Within r²SCAN+rVV10, CuAu-type copper indium selenide is found to have a vibrational Helmholtz free energy at 200 K of -6 meV/atom.
Within r²SCAN+U, Sr3Co2O4Cl2 (space group I4/mmm) is found to have a vibrational Helmholtz free energy at 50 K of 43 meV/atom, a vibrational Helmholtz free energy at 100 K of 40 meV/atom, a vibrational Helmholtz free energy at 200 K of 26 meV/atom, a vibrational Helmholtz free energy at 298 K of 2 meV/atom, a vibrational Helmholtz free energy at 600 K of -112 meV/atom and a vibrational Helmholtz free energy at 1000 K of -321 meV/atom.
TiAl3-type VPd3 was studied in DFT-r2SCAN, where its vibrational Helmholtz free energy at 200 K equals 5 meV/atom.
Within r²SCAN+rVV10, Mg5Te4S (space group No. 119) is found to have a vibrational Helmholtz free energy at 200 K of 5 meV/atom.
Within r²SCAN+rVV10, Al3AsSe3 (space group No. 8) is found to have a vibrational Helmholtz free energy at 298 K of -6 meV/atom.
Within DFT-r2SCAN, PbBi2CdO6 (space group No. 146) is found to have a vibrational Helmholtz free energy at 298 K of 4 meV/atom.
berthierite (FeSb2S4) (space group Pnma) was studied in DFT-r2SCAN, where its vibrational Helmholtz free energy at 50 K equals 32 meV/atom, its vibrational Helmholtz free energy at 100 K equals 28 meV/atom, its vibrational Helmholtz free energy at 200 K equals 8 meV/atom, its vibrational Helmholtz free energy at 298 K equals -22 meV/atom, its vibrational Helmholtz free energy at 600 K equals -157 meV/atom and its vibrational Helmholtz free energy at 1000 K equals -396 meV/atom.
Within DFT-r2SCAN, MgMn2S4 (space group No. 10) is found to have a vibrational Helmholtz free energy at 298 K of -1 meV/atom.
Within r²SCAN+rVV10, CuIn2PSe2 (space group No. 119) is found to have a vibrational Helmholtz free energy at 200 K of 1 meV/atom.
GaS2 (space group P-1) was studied in r²SCAN+rVV10, where its vibrational Helmholtz free energy at 298 K equals -3 meV/atom.
Within DFT-r2SCAN, P2O5 (space group Fdd2) is found to have a vibrational Helmholtz free energy at 298 K of 85 meV/atom.
ZnMnTeSe (space group No. 160) was studied in r²SCAN+rVV10, where its vibrational Helmholtz free energy at 200 K equals -5 meV/atom.
Within r²SCAN+rVV10, CdSnAsP (space group No. 160) is found to have a vibrational Helmholtz free energy at 200 K of 2 meV/atom.
Within DFT-r2SCAN, Cu2SnS2 (space group Pm) is found to have a vibrational Helmholtz free energy at 200 K of -6 meV/atom.
Within r²SCAN+rVV10, tellurium disulfide (space group No. 5) is found to have a vibrational Helmholtz free energy at 200 K of 5 meV/atom.
Within r²SCAN+rVV10, BiBr2Cl (space group No. 12) is found to have a vibrational Helmholtz free energy at 50 K of 17 meV/atom, a vibrational Helmholtz free energy at 100 K of 7 meV/atom, a vibrational Helmholtz free energy at 200 K of -25 meV/atom, a vibrational Helmholtz free energy at 298 K of -70 meV/atom, a vibrational Helmholtz free energy at 600 K of -251 meV/atom and a vibrational Helmholtz free energy at 1000 K of -551 meV/atom.
Within DFT-r2SCAN, BaAl2GeS6 (space group No. 1) is found to have a vibrational Helmholtz free energy at 298 K of 0.0 meV/atom.
Within r²SCAN+rVV10, C12H10Cl2HgN2O4 (space group No. 2) is found to have a vibrational Helmholtz free energy at 1000 K of -8 meV/atom.